DFT results

[r²SCAN] NaAgIn2Se4 (No. 7), m/n superlattice, m = 2, n = 2: average distance from Ag to its 4 nearest neighbors = 2.697 Å, average distance from Na to its 4 nearest neighbors = 2.798 Å